We ran GFN1-xTB (tight binding) on ordered Sn0.05Ge0.05Si0.9 in #8 and found that its volume per atom is 22.5 Å³/atom.
When Co3Fe in Pm-3m is calculated with PET-OMat-S (machine-learned potential), the volume per atom is 11.1 Å³/atom.